Computed values

## nickel zinc arsenide (NiZnAs) (F-43m, No. 216), In-for-Zn substitution (In_Zn), 1-in-8 replacement
MACE-MPA-0 (machine-learned potential) results
ΔE_sub: 0.47 eV